Calculated properties

## trigonal Ti2MnTe6 in No. 164, neutral V_Te defect (site 1 of 3), 36 atoms/cell
r2SCAN+rVV10 results
mean density of states in a window of roughly ±0.4 eV centred on EF: 0.389 states/eV per atom
spin polarisation of the electronic states near the Fermi level: 25.28 %
total spin moment ms of the cell: 14.26 μ_B
maximum local spin moment: 3.953 μ_B

## Sc2Pd5Au5 in C2/m, Zn substituting for Au (next to 4 Au, 6 Pd and 2 Sc), 1 in 15
HSE06 results
mean density of states in a window of roughly ±0.4 eV centred on EF: 0.250 states/eV per atom

## Hf4NbS10 in C2/m
rev-vdW-DF2 results
mean density of states in a window of roughly ±0.4 eV centred on EF: 0.279 states/eV per atom

## orthorhombic Cu4TeSe5 in No. 59
HSE06 results
mean density of states in a window of roughly ±0.4 eV centred on EF: 0.466 states/eV per atom

## tetragonal Sc4Pd3Zn in No. 123
PBEsol results
mean density of states in a window of roughly ±0.4 eV centred on EF: 0.736 states/eV per atom

## hexagonal Ba2Zn2GeSi in No. 187
SOGGA results
mean density of states in a window of roughly ±0.4 eV centred on EF: 0.423 states/eV per atom

## trigonal ZnNbF6 in No. 149, neutral H_i defect, 24 atoms/cell
PBEsol results
mean density of states in a window of roughly ±0.4 eV centred on EF: 0.782 states/eV per atom

## cubic VNi7 in No. 225, Cr_V defect, site fraction 1/4
r2SCAN results
remark: doubtful
mean density of states in a window of roughly ±0.4 eV centred on EF: 1.131 states/eV per atom
spin polarisation of the electronic states near the Fermi level: -45.04 %
total spin moment ms of the cell: 14.82 μ_B
maximum local spin moment: 2.989 μ_B

## monoclinic PtPd2Ni5Ge8 in No. 6
r2SCAN+SOC results
mean density of states in a window of roughly ±0.4 eV centred on EF: 0.302 states/eV per atom

## trigonal Nb2MoSe2Te4 in No. 156, Cl_Se defect (site 1 of 2), site fraction 1/8
rVV10 results
remark: doubtful: the cells may differ in a second way, such as a distortion that only some of them made, so their differences needn't come from the stated change
mean density of states in a window of roughly ±0.4 eV centred on EF: 0.767 states/eV per atom

## trigonal TiSi3TaC5 in No. 156, W_Ta defect, site fraction 1/4
BEEF-vdW results
mean density of states in a window of roughly ±0.4 eV centred on EF: 0.188 states/eV per atom

## CeMnSi in P4/nmm, neutral Mn-on-Si antisite, 24-atom cell
r2SCAN results
mean density of states in a window of roughly ±0.4 eV centred on EF: 1.671 states/eV per atom

## tetragonal NbMoPt14 in No. 123
HSE06 results
mean density of states in a window of roughly ±0.4 eV centred on EF: 0.634 states/eV per atom

## rhombohedral Ca4Y3ScTe8 in No. 166
HSE06 results
mean density of states in a window of roughly ±0.4 eV centred on EF: 0.410 states/eV per atom

## trigonal Pt4SSe5Te2 in No. 156
HSE03 results
mean density of states in a window of roughly ±0.4 eV centred on EF: 0.243 states/eV per atom

## Ba2Al7Ge in P-4m2, Si substituting for Al (site 3 of 5), 1 in 28
HSE06 results
mean density of states in a window of roughly ±0.4 eV centred on EF: 0.220 states/eV per atom